Relaxed structures from a DFT study of O on P's site at the In core of the 90° Shockley partial in InP (F-43m)

They can include metastable forms and reference structures, such as a clean host or a free molecule. Learned potentials proposed many of the starting structures, and made any amorphous part.

The defect in the dipole's cell (In288OP287, charge +1), relaxed in r2SCAN:
576
Lattice="20.4103 -20.5032 0.021 22.9027 20.5032 -0.0398 0 0 16.707" pbc="T T T"
P 11.415 -10.655 0.023
P 21.14 -7.266 0.001
P 28.305 -7.269 -0.002
In 23.549 -6.401 -0.002
In 30.705 -6.433 0.021
In 8.933 -6.329 0.007
P 30.785 -3.865 0.008
P 37.698 -3.932 -0.001
P 23.697 -3.839 -0.006
P 8.821 -3.749 0.004
In 3.965 -2.981 0.04
P 3.651 -0.436 0.034
P 36.884 2.939 -0.007
P 22.066 2.99 -0.013
In 17.357 3.889 -0.008
In 24.484 3.868 -0.015
P 17.43 6.434 0
P 24.598 6.425 -0.007
P 31.883 6.367 0.039
In 19.824 7.278 -0.007
In 27.018 7.273 -0.002
In 34.306 7.261 -0.006
P 12.641 9.776 -0.017
P 19.841 9.83 0.001
P 27.054 9.838 -0.006
In 15.036 10.618 0.03
In 22.237 10.695 -0.01
In 29.471 10.696 0.006
P 22.191 13.255 -0.016
P 29.437 13.267 -0.011
In 17.391 14.022 -0.004
In 24.596 14.108 -0.018
P 24.463 16.666 -0.032
In 19.643 17.492 -0.031
In 31.867 3.785 0.112
P 15.006 13.168 0.086
In 14.5 0.576 0.175
In 33.189 -3.086 0.288
P 33.941 -0.614 0.902
In 11.999 0.582 1.479
P 36.015 -0.628 1.742
P 12.748 -3.722 1.934
P 27.086 -14.093 2.05
In 12.671 -6.301 2.032
P 30.054 -0.497 2.005
In 25.384 0.447 1.989
In 40.884 0.449 2.024
P 11.403 3.029 2.01
In 6.746 3.858 2.008
In 13.77 3.936 2.043
In 9.061 7.272 2.023
P 22.896 20.067 2.015
P 17.637 -17.508 2.085
In 20.048 -16.651 2.088
P 19.918 -14.098 2.088
In 15.032 -13.264 2.098
In 22.326 -13.252 2.08
P 15.036 -10.683 2.093
P 22.29 -10.694 2.083
P 29.448 -10.69 2.072
In 31.857 -9.904 2.084
In 17.465 -9.824 2.094
In 24.687 -9.824 2.086
In 10.209 -9.745 2.112
P 31.845 -7.365 2.09
P 17.518 -7.257 2.098
P 24.723 -7.269 2.084
P 10.219 -7.149 2.094
In 19.946 -6.406 2.09
In 27.122 -6.423 2.082
P 27.229 -3.864 2.074
P 5.22 -3.83 2.125
P 20.099 -3.845 2.094
In 36.518 -3.143 2.101
In 22.524 -2.969 2.078
In 29.625 -3.039 2.092
In 15.278 -2.928 2.055
P 15.871 -0.434 2.101
P 22.941 -0.427 2.054
In 18.256 0.426 2.098
P 4.38 2.964 2.079
P 18.494 2.98 2.078
P 25.706 2.995 2.06
In 35.547 3.725 2.079
In 28.161 3.828 2.071
In 20.89 3.852 2.079
P 35.508 6.324 2.069
P 20.998 6.409 2.083
P 28.242 6.397 2.08
P 13.832 6.468 2.078
In 30.675 7.246 2.131
In 16.239 7.259 2.09
In 23.399 7.278 2.083
P 16.243 9.804 2.113
P 23.433 9.838 2.082
P 30.704 9.831 2.094
In 18.634 10.661 2.091
In 25.843 10.694 2.084
P 18.589 13.214 2.093
P 25.808 13.256 2.077
In 20.975 14.087 2.076
In 28.223 14.116 2.091
P 20.845 16.645 2.058
In 23.23 17.515 2.054
In 34.226 -6.542 2.22
In 7.635 -2.922 2.167
P 7.219 -0.385 2.192
In 4.778 0.428 2.167
P 33.036 2.888 2.25
P 34.17 -4.003 2.408
In 32.357 0.418 2.649
P 12.311 -0.428 3.859
P 39.59 -0.433 4.045
In 28.832 0.429 4.038
In 37.102 0.431 3.988
In 11.638 -2.891 4.095
P 26.445 -0.439 4.129
P 14.911 2.973 4.115
P 36.855 2.975 4.148
P 7.867 3.096 4.127
In 39.295 3.84 4.127
In 10.254 3.94 4.112
P 10.254 6.479 4.114
P 24.433 16.643 4.147
In 19.642 17.528 4.134
P 21.226 -17.521 4.183
In 23.621 -16.657 4.187
P 16.279 -14.103 4.179
P 23.508 -14.108 4.176
In 25.907 -13.267 4.159
In 18.701 -13.248 4.176
P 11.416 -10.667 4.192
P 18.679 -10.688 4.176
P 25.859 -10.713 4.166
In 28.251 -9.875 4.164
In 13.834 -9.767 4.173
In 21.094 -9.836 4.171
P 21.142 -7.276 4.172
P 28.251 -7.333 4.171
P 13.859 -7.182 4.153
In 30.663 -6.594 4.185
In 16.311 -6.366 4.181
In 23.547 -6.406 4.171
In 9.026 -6.237 4.201
P 30.645 -4.07 4.165
P 37.708 -3.902 4.204
P 16.427 -3.801 4.187
P 23.687 -3.848 4.165
P 9.061 -3.629 4.212
In 3.932 -3.003 4.199
In 18.898 -2.968 4.176
In 26.093 -2.987 4.16
P 3.533 -0.461 4.19
P 19.345 -0.434 4.225
In 1.135 0.435 4.156
In 14.706 0.404 4.193
In 21.78 0.435 4.171
P 29.357 2.95 4.182
P 22.079 2.986 4.162
In 17.303 3.831 4.16
In 24.498 3.855 4.153
P 17.402 6.388 4.177
P 24.611 6.418 4.164
P 31.879 6.356 4.242
In 19.798 7.247 4.171
In 34.308 7.245 4.163
In 12.651 7.288 4.166
In 27.031 7.278 4.167
P 12.641 9.826 4.171
P 19.824 9.803 4.176
P 27.077 9.848 4.166
In 15.05 10.613 4.209
In 22.219 10.673 4.171
In 29.499 10.727 4.179
P 22.171 13.232 4.165
P 29.509 13.309 4.166
In 17.396 14.044 4.187
In 24.571 14.087 4.162
In 31.851 3.776 4.332
P 15.029 13.153 4.262
In 8.361 0.584 4.35
In 32.93 -3.124 4.488
P 32.26 -0.633 5.128
In 10.834 0.585 5.648
P 30.18 -0.629 5.949
P 36.144 -0.495 6.14
In 29.587 -3.125 6.238
In 40.823 0.434 6.15
In 25.352 0.459 6.244
P 11.423 3.032 6.169
In 20.884 3.839 6.247
In 6.748 3.88 6.247
In 13.814 3.858 6.219
In 28.126 3.854 6.244
P 13.831 6.413 6.235
In 9.064 7.28 6.214
P 25.801 13.239 6.246
In 20.969 14.092 6.25
In 28.215 14.097 6.245
P 20.832 16.651 6.228
In 23.218 17.519 6.23
P 22.852 20.07 6.197
P 17.599 -17.518 6.263
In 20.014 -16.659 6.267
P 19.904 -14.103 6.269
P 27.084 -14.074 6.267
In 15.074 -13.22 6.27
In 22.312 -13.249 6.265
P 15.052 -10.653 6.259
P 22.28 -10.693 6.265
P 29.451 -10.679 6.256
In 31.855 -9.876 6.285
In 10.215 -9.765 6.285
In 17.481 -9.815 6.264
In 24.682 -9.839 6.254
P 17.528 -7.254 6.256
P 24.711 -7.283 6.26
P 31.848 -7.336 6.297
P 10.229 -7.176 6.285
In 27.112 -6.452 6.263
In 19.955 -6.408 6.26
In 12.671 -6.302 6.267
P 5.203 -3.852 6.269
P 20.103 -3.851 6.254
P 27.194 -3.897 6.26
P 12.739 -3.717 6.273
In 22.528 -2.977 6.255
In 36.512 -3.046 6.276
In 7.607 -2.917 6.275
In 15.247 -2.915 6.3
P 6.998 -0.426 6.316
P 22.942 -0.437 6.26
In 4.628 0.423 6.303
In 18.114 0.431 6.305
P 4.376 2.977 6.256
P 18.476 2.976 6.252
P 25.685 3.003 6.253
In 35.642 3.851 6.28
P 20.995 6.399 6.257
P 28.23 6.415 6.263
P 35.556 6.414 6.257
In 16.227 7.245 6.268
In 23.399 7.264 6.251
In 30.662 7.265 6.308
P 16.239 9.793 6.295
P 23.43 9.825 6.256
P 30.701 9.839 6.273
In 18.632 10.646 6.265
In 25.841 10.678 6.254
P 18.592 13.198 6.266
In 34.24 -6.528 6.366
P 15.651 -0.378 6.413
P 33.223 2.944 6.432
P 34.196 -3.983 6.485
In 33.857 0.467 6.819
P 10.557 -0.444 8.022
In 29.128 0.438 8.192
In 37.377 0.408 8.18
In 25.898 -13.211 8.342
P 25.877 -10.662 8.347
In 28.279 -9.823 8.343
P 13.89 -7.223 8.336
In 23.549 -6.401 8.348
P 16.48 -3.842 8.346
P 23.696 -3.839 8.346
In 26.103 -2.961 8.341
In 11.271 -2.907 8.264
P 19.347 -0.451 8.35
P 26.64 -0.431 8.259
P 39.77 -0.448 8.296
In 21.756 0.44 8.331
P 36.883 2.94 8.35
P 7.929 2.981 8.318
P 22.065 2.988 8.342
P 29.391 2.98 8.312
P 14.994 3.105 8.332
In 10.285 3.904 8.261
In 17.372 3.9 8.345
In 24.483 3.864 8.34
In 39.298 3.854 8.33
P 10.252 6.446 8.294
P 24.595 6.42 8.347
In 12.654 7.253 8.32
In 19.829 7.281 8.348
P 12.648 9.793 8.336
P 27.052 9.826 8.349
In 22.234 10.691 8.344
P 22.181 13.249 8.339
P 29.441 13.244 8.341
In 24.584 14.1 8.333
P 24.452 16.657 8.316
In 19.642 17.497 8.326
P 21.216 -17.523 8.355
In 23.608 -16.653 8.353
P 16.283 -14.09 8.364
P 23.512 -14.098 8.354
In 18.705 -13.239 8.362
P 11.412 -10.652 8.387
P 18.677 -10.678 8.358
In 13.842 -9.795 8.356
In 21.094 -9.828 8.356
P 21.14 -7.267 8.354
P 28.306 -7.268 8.353
In 8.948 -6.366 8.376
In 16.334 -6.396 8.351
In 30.706 -6.432 8.375
P 30.787 -3.865 8.362
P 37.698 -3.928 8.354
P 8.85 -3.81 8.373
In 3.958 -2.989 8.357
In 18.929 -2.987 8.35
P 3.532 -0.452 8.419
In 1.111 0.429 8.358
In 8.185 0.415 8.41
P 17.437 6.442 8.356
P 31.883 6.366 8.396
In 27.016 7.264 8.354
In 34.305 7.263 8.352
P 19.839 9.832 8.356
In 15.043 10.628 8.383
In 29.471 10.681 8.363
P 15.009 13.177 8.441
In 17.395 14.027 8.351
In 14.544 0.594 8.545
In 31.868 3.784 8.467
In 33.19 -3.086 8.642
P 33.943 -0.612 9.255
In 12.041 0.616 9.782
P 36.015 -0.628 10.099
P 12.743 -3.706 10.294
In 25.385 0.447 10.344
P 11.418 3.05 10.35
P 17.637 -17.508 10.448
P 19.918 -14.098 10.449
P 27.085 -14.077 10.418
In 22.326 -13.252 10.45
P 15.037 -10.684 10.449
P 22.29 -10.693 10.442
P 29.449 -10.686 10.428
In 31.859 -9.902 10.44
In 17.466 -9.825 10.448
In 24.686 -9.821 10.434
P 31.846 -7.363 10.446
P 24.723 -7.267 10.435
In 19.948 -6.407 10.444
In 27.123 -6.423 10.436
In 12.671 -6.287 10.392
P 27.23 -3.864 10.427
P 20.1 -3.846 10.448
In 22.526 -2.969 10.431
In 29.626 -3.039 10.446
In 15.278 -2.931 10.414
P 30.054 -0.497 10.359
P 22.943 -0.427 10.41
In 40.886 0.449 10.412
P 4.386 2.974 10.41
P 18.497 2.981 10.435
P 25.706 2.996 10.416
In 35.547 3.726 10.436
In 28.162 3.829 10.427
In 6.752 3.879 10.384
In 20.893 3.853 10.436
In 13.782 3.951 10.393
P 35.508 6.325 10.425
P 21 6.41 10.439
P 28.243 6.399 10.438
P 13.838 6.481 10.429
In 9.063 7.277 10.378
In 16.245 7.266 10.444
In 23.401 7.28 10.438
P 23.435 9.839 10.436
In 18.638 10.664 10.447
In 25.845 10.696 10.435
P 18.591 13.218 10.449
P 25.81 13.258 10.425
In 20.977 14.09 10.432
In 28.224 14.12 10.426
P 20.846 16.648 10.414
In 23.231 17.518 10.404
P 22.899 20.07 10.437
In 20.048 -16.651 10.454
In 15.032 -13.263 10.453
In 10.21 -9.738 10.482
P 17.519 -7.258 10.452
P 10.22 -7.139 10.48
P 5.22 -3.826 10.452
In 36.519 -3.142 10.458
In 7.632 -2.912 10.482
P 15.875 -0.44 10.482
In 4.783 0.438 10.461
In 18.257 0.425 10.466
In 30.676 7.248 10.489
P 16.246 9.811 10.467
P 30.705 9.834 10.456
In 34.227 -6.541 10.576
P 33.036 2.888 10.605
P 7.223 -0.382 10.656
P 34.17 -4.001 10.764
In 32.357 0.418 11.003
P 12.237 -0.38 12.205
In 37.096 0.431 12.348
In 11.627 -2.857 12.444
P 39.582 -0.436 12.416
In 28.832 0.43 12.391
In 10.232 3.901 12.446
P 21.251 -17.523 12.542
In 23.657 -16.687 12.548
P 16.279 -14.103 12.535
P 23.518 -14.129 12.538
In 18.701 -13.247 12.533
In 25.898 -13.242 12.51
P 18.68 -10.688 12.531
P 25.855 -10.695 12.522
In 28.253 -9.873 12.519
In 13.836 -9.764 12.528
In 21.095 -9.835 12.528
P 21.143 -7.276 12.527
P 28.251 -7.332 12.526
P 13.862 -7.179 12.507
In 30.663 -6.593 12.539
In 16.316 -6.367 12.536
In 23.548 -6.405 12.523
P 30.644 -4.069 12.519
P 16.432 -3.804 12.542
P 23.689 -3.848 12.518
In 3.943 -2.983 12.516
In 18.902 -2.968 12.531
In 26.094 -2.986 12.514
P 26.446 -0.438 12.482
In 1.217 0.439 12.549
In 14.665 0.414 12.545
In 21.786 0.438 12.529
P 7.844 3.021 12.496
P 14.909 2.978 12.468
P 22.082 2.99 12.518
P 29.357 2.951 12.537
P 36.856 2.975 12.504
In 17.304 3.833 12.514
In 39.297 3.841 12.486
In 24.501 3.861 12.508
P 10.241 6.446 12.466
P 17.403 6.391 12.532
P 24.616 6.426 12.519
In 34.309 7.246 12.52
In 12.639 7.272 12.516
In 19.801 7.251 12.526
In 27.034 7.29 12.522
P 12.635 9.813 12.526
P 19.83 9.808 12.531
P 27.083 9.864 12.521
In 22.226 10.682 12.525
In 29.503 10.749 12.535
P 22.185 13.242 12.519
P 29.512 13.341 12.516
In 17.394 14.041 12.542
In 24.586 14.101 12.512
P 24.449 16.658 12.496
In 19.644 17.526 12.49
P 11.419 -10.666 12.553
In 9.016 -6.182 12.575
P 37.71 -3.905 12.559
P 9.031 -3.535 12.586
P 3.667 -0.435 12.58
P 19.352 -0.434 12.587
P 31.88 6.358 12.599
In 15.045 10.607 12.563
P 15.027 13.148 12.617
In 31.851 3.777 12.687
In 32.93 -3.124 12.843
In 8.286 0.481 12.884
P 32.257 -0.634 13.481
In 10.853 0.576 14.087
P 30.177 -0.63 14.302
P 36.132 -0.5 14.491
In 40.839 0.438 14.502
P 11.405 3.03 14.52
P 17.613 -17.515 14.616
In 20.032 -16.66 14.62
P 19.908 -14.104 14.623
P 27.086 -14.037 14.616
In 22.318 -13.257 14.619
In 15.074 -13.22 14.623
P 15.054 -10.653 14.611
P 22.281 -10.699 14.619
P 29.454 -10.682 14.61
In 31.857 -9.878 14.64
In 17.483 -9.815 14.617
In 24.678 -9.831 14.61
In 10.214 -9.749 14.638
P 17.532 -7.255 14.61
P 24.709 -7.278 14.615
P 10.226 -7.153 14.638
In 27.111 -6.451 14.617
In 19.958 -6.407 14.614
In 12.674 -6.295 14.616
P 20.107 -3.851 14.607
P 27.193 -3.897 14.614
P 5.233 -3.73 14.623
P 12.737 -3.707 14.614
In 29.586 -3.125 14.592
In 22.531 -2.977 14.609
In 36.511 -3.049 14.63
In 7.594 -2.705 14.643
P 22.949 -0.437 14.614
In 25.357 0.462 14.598
P 4.446 2.916 14.608
P 18.474 2.978 14.607
P 25.688 3.007 14.607
In 20.885 3.845 14.602
In 35.641 3.849 14.634
In 6.762 3.941 14.576
In 13.809 3.851 14.571
In 28.128 3.859 14.598
P 13.82 6.404 14.59
P 21.002 6.408 14.611
P 28.233 6.421 14.617
P 35.557 6.411 14.609
In 16.219 7.239 14.621
In 9.077 7.278 14.568
In 23.407 7.282 14.605
P 16.237 9.789 14.649
P 23.45 9.848 14.609
P 30.702 9.851 14.626
In 18.631 10.645 14.618
In 25.862 10.718 14.607
P 18.596 13.197 14.62
P 25.842 13.293 14.599
In 20.974 14.093 14.603
In 28.261 14.177 14.598
P 20.844 16.654 14.581
In 23.232 17.521 14.584
P 22.88 20.07 14.55
P 31.848 -7.339 14.651
In 34.239 -6.531 14.72
In 15.25 -2.914 14.65
In 4.905 0.351 14.671
In 18.105 0.434 14.656
In 30.663 7.274 14.661
P 34.195 -3.986 14.839
O 6.998 -0.442 14.778
P 15.633 -0.374 14.756
P 33.222 2.944 14.785
In 33.85 0.467 15.175
P 10.504 -0.478 16.395
In 29.129 0.438 16.545
In 37.371 0.407 16.523
In 11.277 -2.937 16.617
P 39.761 -0.453 16.631
P 26.641 -0.431 16.613
In 8.092 0.337 16.608
P 7.888 2.915 16.616
In 10.258 3.855 16.625
P 10.237 6.407 16.65
P 21.242 -17.523 16.702
In 23.647 -16.685 16.697
P 16.283 -14.09 16.715
P 23.522 -14.122 16.699
In 18.704 -13.238 16.713
In 25.894 -13.202 16.701
P 18.677 -10.677 16.711
P 25.875 -10.656 16.7
In 13.844 -9.796 16.706
In 21.094 -9.827 16.707
In 28.279 -9.823 16.696
P 13.893 -7.225 16.681
In 16.337 -6.396 16.703
P 16.482 -3.841 16.696
In 18.931 -2.987 16.701
In 26.103 -2.96 16.695
P 19.349 -0.451 16.693
In 1.185 0.435 16.674
In 21.758 0.441 16.68
P 29.391 2.98 16.664
P 14.974 3.088 16.685
In 39.299 3.854 16.678
In 12.639 7.231 16.679
